Computed values

| Crystal | System | Theory | Remark | Mean length of the stretching bonds [Å] |
|---|---|---|---|---|
| (101) surface of α-cristobalite SiO2 with 4.9 Q³ silanols/nm² | band of the C-H stretch of CH3 bonded to N (the higher in wavenumber of 2 such; 4 modes per cell) at the reacting site after the step O-SiMe3* + Sn(NMe2)4 → O-Sn(NMe2)3* + SiMe3(NMe2) (earlier: SiMe3(NMe2) binds at O-H and loses NMe2 as HNMe2), 1.6 nm² cell | PBEsol | the product may have lower forms | 1.108 |